First-principles data

clean W(110) surface, tris(methylcyclopentadienyl)yttrium adsorbed, cell footprint 1.13 nm²
functional: transition-state theory on r²SCAN+rVV10
remark: crowded by its periodic images; the adsorbed molecule has a nearly broken bond
Arrhenius activation energy of molecular desorption at 250 °C: 4.01 eV
base-10 logarithm of the Arrhenius A factor for non-dissociative desorption in s⁻¹ at 250 °C: 20.1
log10 of the molecular desorption rate constant in s⁻¹ at 150 °C: -27.7
log10 of the molecular desorption rate constant in s⁻¹ at 250 °C: -18.5
log10 of the molecular desorption rate constant in s⁻¹ at 350 °C: -12.3
log10 of the molecular desorption rate constant in s⁻¹ at 450 °C: -7.9

Ru(0001) surface covered by a quarter monolayer of oxygen on hcp sites in a (2×2) pattern, HfCl4 adsorbed on a full inhibitor layer of aniline (bound by aniline → C6H6N* + ½ H2; 4.0 per nm²), less one molecule per cell,, cell footprint 1.76 nm²
functional: transition-state theory on optB88-vdW//r²SCAN+rVV10
remark: not checked against measurements; with estimated vibrations
Arrhenius activation energy of molecular desorption at 250 °C: 1.98 eV
log10 of the molecular desorption rate constant in s⁻¹ at 150 °C: -6.4
log10 of the molecular desorption rate constant in s⁻¹ at 250 °C: -1.9
log10 of the molecular desorption rate constant in s⁻¹ at 350 °C: 1.2